DFT results

According to LDA, GaRu2 [P63/mmc] (cell parameters taken from Ni2Ga) has a density of states within about 0.2 eV of the Fermi energy of 1.198 states/eV per atom.